Simulation summary

## Al3FeTaZr [#160]
EAM (force field) results
remark: doubtful: it relaxed to a cell whose proportions differ from the given one's by over 8%
bulk modulus: 136 GPa

## Ir3Zn [Cmmm]
PBEsol results
bulk modulus: 308 GPa

## Fe3Sr2O5 [#65]
PBEsol results
remark: doubtful
bulk modulus: 98 GPa

## HfWNbC3 [#156]
PET-MAD-S 1.6 (machine-learned potential) results
bulk modulus: 199 GPa

## Ir7Ti [#225]
SevenNet-l3i5 (machine-learned potential) results
bulk modulus: 345 GPa

## V6Zn2C [I4/mmm]
PET-OMat-S (machine-learned potential) results
bulk modulus: 176 GPa

## Mg2GeSiN4 [#82]
PBEsol results
bulk modulus: 167 GPa

## Lu4SnC2P [P-6m2]
PET-OMat-S (machine-learned potential) results
bulk modulus: 86 GPa

## Mo2Nb [#63]
PET-OMAD-S (machine-learned potential) results
bulk modulus: 223 GPa

## Ag4TiS4 [I-42m]
PET-OMat-S (machine-learned potential) results
bulk modulus: 44 GPa

## SnGePb4 [#156]
PET-OMAD-S (machine-learned potential) results
bulk modulus: 34 GPa

## AuBa2P [#166]
PET-MAD-S 1.6+D3(BJ) (machine-learned potential) results
bulk modulus: 35 GPa

## OsSc2Zn3 [#123]
PBEsol results
bulk modulus: 111 GPa

## TaHfGe4 [#12]
PBEsol results
bulk modulus: 136 GPa

## Al3ZnSc2 [#25]
PBEsol results
bulk modulus: 89 GPa

## BaSiTeO6 [#188]
PBEsol results
bulk modulus: 112 GPa

## CaSrNI [#186]
PBEsol results
bulk modulus: 51 GPa

## NiPd2Sc3 [#123]
HSE03 results
bulk modulus: 115 GPa

## Au4Mg2Se5S3 [#1]
PBEsol results
bulk modulus: 63 GPa

## Al3Ni2Ru [#123]
PET-OMat-S (machine-learned potential) results
bulk modulus: 167 GPa

## Al2Zn2MgLa [#164]
MACE-MPA-0 (machine-learned potential) results
bulk modulus: 65 GPa

## Ti2GaO [R3m]
MACE-MPA-0 (machine-learned potential) results
bulk modulus: 149 GPa

## HgCdMgSe3 [#44]
PET-MAD-S 1.6 (machine-learned potential) results
bulk modulus: 47 GPa

## SnAlCu4 [#216]
PET-MAD-S 1.6 (machine-learned potential) results
bulk modulus: 112 GPa

## Ti5MoAl2C4 [P3m1]
SevenNet-l3i5 (machine-learned potential) results
bulk modulus: 164 GPa

## Mo2W3C5 [#187]
PBEsol results
bulk modulus: 394 GPa

## HgLi2SiSe4 [#121]
PET-OMAD-S+D3(BJ) (machine-learned potential) results
bulk modulus: 43 GPa

## WGe5C6 [C222]
PET-OMat-S (machine-learned potential) results
bulk modulus: 160 GPa

## MgZnSe2 [P3m1]
PBEsol results
bulk modulus: 55 GPa

## WZrNb [#74]
PET-MAD-S 1.6 (machine-learned potential) results
bulk modulus: 147 GPa

## Cu4CdCaO6 [#25]
MACE-MPA-0 (machine-learned potential) results
bulk modulus: 72 GPa

## Pt2Cu3Ag [#156]
PBEsol results
bulk modulus: 196 GPa